First-principles data

monoclinic GaAcO$_{3}$ in No. 8
functional: DFT-PBEsol
static dielectric constant: 15.0

orthorhombic Hg$_{2}$NiLa in No. 63
functional: isotropic Eliashberg theory in PBEsol
superconducting critical temperature T$_{c}$ from the isotropic Eliashberg equations: 0.0 K

L10 FePt in P4/mmm
functional: DFT-r2SCAN
modulus of rigidity: 89 GPa
E: 234 GPa

Zr3AsSe3 in Cm
functional: r²SCAN, from the Fermi surface
⟨ω$_{p}$⟩: 2.65 eV

tetragonal LuLaO$_{2}$I$_{2}$ in No. 99
functional: r²SCAN+D4
magnetization M: 0.00 μ_B/atom

tetragonal Rh$_{2}$CaP$_{2}$ in No. 139
functional: DFT-PBEsol
intrinsic resistivity at 300 K: 54.3 uOhm cm

rhombohedral CsGeBr3 in R3m
functional: DFT-r2SCAN
mean atomic volume: 36.7 A^3/atom

hexagonal Cd$_{2}$Hg$_{2}$LaCs in No. 187
functional: DFT-r2SCAN
calculated density: 7.32 g/cm^3
E$_{hull}$ (compound itself excluded from the hull): 33 meV/atom
atomization energy per atom: 1.63 eV/atom
total density of states (TDOS) at E$_{F}$: 0.75 per eV per atom